First-principles data

PBEsol run on HfTiW14 [Cmmm], neutral W vacancy (site 6 of 6), 32-atom cell, from the pure elements finished: defect formation energy = 3.61 eV
HSE06 run on triclinic Pb2Cd2S3Te [P1], neutral Cd on the Pb site (Cd_Pb) (next to 5 S and 1 Te), 32-atom cell, from the pure elements (remark: doubtful: it includes the strain energy of another functional's geometry) finished: defect formation energy = -0.09 eV
r2SCAN+D3(BJ)-ATM run on rhombohedral Y2Ir3Ga [R-3m], neutral Ga on the Ir site (Ga_Ir), 24-atom cell, from the pure elements finished: defect formation energy = 0.39 eV
PBEsol run on orthorhombic HfWTi2O8 [Cmmm], neutral O monovacancy (V_O) (next to 2 Ti and 1 W), 24-atom cell, from the pure elements finished: defect formation energy = 5.65 eV
r2SCAN run on Mg2Ti3AlS8 [R-3m], neutral Mg-on-Ti antisite, 28-atom cell, from the pure elements finished: defect formation energy = 0.13 eV
r2SCAN run on Ba2ZrPdO6 [Fm-3m], neutral O vacancy, 40-atom cell, from the pure elements finished: defect formation energy = 2.54 eV
LDA run on rhombohedral IrAlF6 [R-3], neutral F monovacancy (V_F), 32-atom cell, from the pure elements (remark: doubtful: it includes the strain energy of another functional's geometry) finished: defect formation energy = 5.59 eV
HSE06 run on tetragonal Ca2IrAgC [P4/mmm], neutral C monovacancy (V_C), 30-atom cell, from the pure elements (remark: doubtful: it includes the strain energy of another functional's geometry) finished: defect formation energy = 1.05 eV
PBEsol run on tetragonal Sc9ZrAl2 [P4/mmm], neutral Zr on the Sc site (Zr_Sc) (site 3 of 4), 24-atom cell, from the pure elements finished: defect formation energy = 0.00 eV
r2SCAN run on tetragonal MgIr4Zn2Ga [P4/mmm], neutral Ga on the Zn site (Ga_Zn) (site 2 of 2), 32-atom cell, from the pure elements finished: defect formation energy = -0.99 eV
PBEsol run on tetragonal Hg4SSe2Te [I-42m], neutral S monovacancy (V_S), 32-atom cell, from the pure elements finished: defect formation energy = 1.90 eV
r2SCAN run on hexagonal Nb2NiAl3 [P63/mmc], neutral Al on the Nb site (Al_Nb), 36-atom cell, from the pure elements finished: defect formation energy = 1.56 eV